DFT results

[DFT (LDA)] Y2PdTe (space group R3m): formation enthalpy = -1.08 eV atom⁻¹